Compound; Functional; Remark; Result; measured
YPtSb (110) [F-43m]/GeSe (100) [Pnma] interface; r2SCAN+rVV10 with HSE06 band edges; -; "valence band offset of YPtSb with respect to GeSe 0.96 eV; conduction band offset of YPtSb with respect to GeSe 0.27 eV"; -
PbTiO3 (100) [Pm-3m]/SrO (100) [Fm-3m] interface; r2SCAN+rVV10 with HSE06 band edges; -; "valence band offset of PbTiO3 with respect to SrO 0.18 eV; conduction band offset of PbTiO3 with respect to SrO -1.89 eV"; -
InGaAs2 (001) [P-4m2] [zincblende (100)]/InP (100) [F-43m] interface, coincidence cell 2; r2SCAN+rVV10; not checked against measurements; "valence band offset of InGaAs2 with respect to InP 0.42 eV; conduction band offset of InGaAs2 with respect to InP -0.39 eV"; -
Si (110) [Fd-3m]/Ge (110) [Fd-3m] interface, coincidence cell 3; r2SCAN+rVV10; -; valence band offset of Si with respect to Ge -0.86 eV; the interface of Ge with Si: valence band offset 0.78 eV (Ge's edge is the higher, unstrained, derived from SiGe alloys assuming core levels as reference, spatially resolved EELS)
HfPdSn (110) [F-43m]/CdZnTe2 (100) [P-4m2] [zincblende (110)] interface; r2SCAN+rVV10 with HSE06 band edges; -; "valence band offset of HfPdSn with respect to CdZnTe2 1.03 eV; conduction band offset of HfPdSn with respect to CdZnTe2 0.08 eV"; -
HfZrO4 (101) [P-1] [baddeleyite (-101)]/BN (0001) [P63/mmc] interface; r2SCAN+rVV10 with HSE06 band edges; -; "valence band offset of HfZrO4 with respect to BN -1.16 eV; conduction band offset of HfZrO4 with respect to BN -1.31 eV"; -
CdGeAs2 (100) [I-42d]/InP (100) [F-43m] interface, coincidence cell 2; r2SCAN+rVV10 with dielectric-dependent hybrid r2SCAN band edges; not checked against measurements; "valence band offset of CdGeAs2 with respect to InP 0.52 eV; conduction band offset of CdGeAs2 with respect to InP -0.56 eV"; -
Fd-3m Lu2Ti2O7(100) on P213 RuGe(100); r2SCAN+rVV10 with HSE06 band edges; -; "valence band offset of Lu2Ti2O7 with respect to RuGe -3.64 eV; conduction band offset of Lu2Ti2O7 with respect to RuGe 0.08 eV"; -